DFT results

rev-vdW-DF2 run on Mo(CH3)Cl2 adsorbed on the Mo(110) surface (remark: this method missed its lab check; some starts fell apart, so it may be short-lived) finished: formation energy (against Mo(s), CH4(g), HCl(g) and H2(g)) = -2.36 eV
optB88-vdW//rev-vdW-DF2 run on F-precovered Ru(0001) (11.8 F per nm²) with adsorbed SiH, 1.02 nm² cell (remark: the same calculation in rev-vdW-DF2 missed its lab check on clean surfaces; an adsorbed state may be short-lived) finished: formation energy (against SiH4(g) and H2(g)) = -0.31 eV, change in adsorption energy from the clean surface (positive if weaker) = 1.20 eV